Crystal & Case & Method & Widening of the opening (mean in-plane move of the nearest O atoms away from the guest) [Å] & Widening of the opening (mean in-plane move of the nearest Si atoms away from the guest) [Å] \\
\hline
HF/SiO2 (single molecule on a pristine free-standing hexagonal bilayer) & sitting at its minimum in the opening & r2SCAN+rVV10 & -0.18 & -0.02 \\